β-Si3N4 [P63/m], Hf on Si's site next to Mg on Si's site, charge -2 by DFT-r2SCAN → Bader charge of one N atom 1.2 Å from the defect center -1.96 e, Bader charge of one N atom 1.8 Å from the defect center -2.28 e, N Bader charge averaged over 2 atoms located 2.7 Å from the center of the defect -2.15 e, Bader charge of one Si atom 2.8 Å from the defect center 3.08 e, N Bader charge averaged over 2 atoms located 2.9 Å from the center of the defect -2.29 e, Si Bader charge averaged over 2 atoms located 3.2 Å from the center of the defect 3.09 e
bare AlN(10-10), surface N atom (bonded to 4 Al; 0.1 Å below the adsorbate-free surface's top heavy atom) beside reacted F2 (split into 2 × F (on Al)), coverage 1.08 per nm² by r2SCAN on r2SCAN+rVV10 geometries (remark: other products may be lower) → N Bader charge (ground state) -2.39 e, N Bader charge (core-hole state, incl. hole charge) -1.75 e
θ-TaN(0001), with a full layer of NH in the places of the next N, surface N atom (bonded to 3 Ta, and to Mo of the adsorbate; 0.1 Å above the adsorbate-free surface's top heavy atom) beside the adsorbed product of the step N-H* + MoO2Cl2 → N-MoO2Cl* + HCl, surface coverage 1.12 nm⁻² by r2SCAN on r2SCAN+rVV10 geometries (remark: an idealized termination; the program warned about the relaxation's electronic state; the product may have lower forms) → N Bader charge (ground state) -1.45 e, N Bader charge (core-hole state, incl. hole charge) -1.26 e